Q: What does r²SCAN give for Ni7Rh (Fm-3m) (-2.4% (001) biaxial strain)?
A: The net spin moment is 0.75 Bohr magnetons per atom.

Task: estimate the HSE result for NpSi2 (C2/c) (+4.5% biaxial strain in the (001) plane, other dimensions held) (remark: doubtful: the result may have an error that comes from the set-up or the analysis).
Answer: largest on-site spin moment 3.705 μ_B